Simulation summary

- alpha-calcium pentafluoroaluminate, H at an interstitial site (H$_{i}$): HSE (+/-) level relative to the valence band maximum 6.57 eV, (+/-) level's depth below the conduction band minimum 3.07 eV
- BaCa(CO3)2 in P21/m, N on O's site, site 4f at 0.35 0.54 0.11: r2SCAN with HSE06 band edges (+/0) level relative to the valence band maximum 0.86 eV, (+/0) level's depth below the conduction band minimum 5.87 eV, (0/-) level relative to the valence band maximum 2.71 eV, (0/-) level's depth below the conduction band minimum 4.02 eV
- alpha-calcium fluoride, complex formed by a F vacancy and a Ca vacancy (VF–VCa): HSE (remark: the host may rearrange around v_Ca–v_F(+2); a lower state of v_Ca–v_F(+2) may be missing; the host may rearrange around v_Ca(+1); a lower state of v_Ca(+1) may be missing) E$_b$ for (V$_{Ca}$-V$_{F}$)[2+] from V$_{Ca}$[+] + V$_{F}$[+] (> 0 is attractive) -0.01 eV
- corundum (alumina), Al-site Ge (GeAl): HSE (remark: some electrons of Ge_Al(-3) may be the host's own) metastable (2-/3-) level relative to the valence band maximum 7.78 eV, metastable (2-/3-) level's depth below the conduction band minimum 0.33 eV
- boron oxide-II, O self-interstitial (O$_{i}$), at the chemical potential limit most favorable to the defect: r2SCAN with HSE06 band edges formation energy at the VBM for charge state +2 1.96 eV, formation energy at the VBM for charge state +1 2.22 eV, formation energy at the VBM for charge state 0 4.83 eV, formation energy at the VBM for charge state -1 9.39 eV, formation energy at the VBM for charge state -2 13.64 eV
- B$_2$S$_4$Sr in P2$_1$/c, #14, H at an interstitial site (H$_{i}$): r2SCAN with HSE06 band edges (+/-) level relative to the valence band maximum 1.45 eV, (+/-) level's depth below the conduction band minimum 2.38 eV
- CdSi$_{0.5}$Sn$_{0.5}$As$_2$ in I$\bar{4}$2d, #122, random substitutional alloy: r2SCAN+rVV10 E$_{mix}$ 9.9 meV/atom, interaction parameter Ω 0.159 eV per shared site, mass density 5.41 g cm⁻³, unit-cell volume increase over the Vegard value -0.1 %
- Eu$_3$NbO$_6$ in P2$_1$/c, #14, neutral Eu vacancy (VEu), 2a site (0, 0, 0), Eu-rich conditions: r²SCAN formation energy E$_f$ 3.69 eV
- Bi$_2$O$_{21}$S$_6$ in P$\bar{1}$, #2, O-site N (NO), on the 2i (0.27, 0.72, 0.44) site: r2SCAN+rVV10 with HSE06 band edges zero-phonon energy for electron capture at a centre of charge 0 4.00 eV, lattice relaxation energy for electron capture by the 0 charge state 1.53 eV, mean phonon energy E$_{ph}$ for capture of an electron by the 0 charge state 89 meV, lower limit on the Huang–Rhys factor for electron capture by a center of charge 0 17.2, classical barrier height E$_b$ for radiationless electron capture at defect charge 0 1.00 eV, PL band maximum ħω_max for radiative capture of a CBM electron in charge state 0 2.47 eV
- CsC2O2 in C2/m, (001) surface, ending in Cs over 2 O: r²SCAN calculated E$_g$(surface) 3.06 eV
- Ba2MgUO6 in Fm-3m, (100) surface, ending in Ba2O2 over MgUO4, from the bulk band edges: r²SCAN IP 4.37 eV
- GeMgTe$_2$ in R$\bar{3}$m, #166, Mg-site vanadium, at the chemical potential limit most favorable to the defect: r2SCAN+rVV10 with HSE06 band edges formation energy at the VBM for charge state +3 0.65 eV, formation energy at the VBM for charge state +2 0.37 eV, formation energy at the VBM for charge state +1 0.18 eV, formation energy at the VBM for charge state 0 0.37 eV
- BaO$_8$V$_3$ in P2$_1$/m, #11: r2SCAN+U magnetization M 0.00 Bohr magnetons per atom
- Ge$_2$MgNa$_4$Se$_6$ in C2, #5, (001) surface plane, outermost layer half a layer of Na, subsurface Se, from the bulk band edges: r²SCAN CBM depth below vacuum 1.46 eV
- CdZn3Te4 in P-43m, Te on Cd's site: r2SCAN+rVV10 with HSE06 band edges (remark: further charges may be stable) full width at half maximum of the emission band at 300 K for hole capture at charge -2 0.31 eV
- Sr6CaHf(BO3)6 in R-3, Be on B's site: r2SCAN with HSE06 band edges (+/0) level relative to the valence band maximum 1.29 eV, (+/0) level's depth below the conduction band minimum 5.17 eV, (0/-) level relative to the valence band maximum 1.43 eV, (0/-) level's depth below the conduction band minimum 5.03 eV